{"formula": "CuAu-ordered GaAlN2", "sg": "P-4m2", "xc": "SevenNet-l3i5+D3(BJ) (machine-learned potential)", "energy per atom referenced to the Pmn21 structure [meV/atom]": 3.72}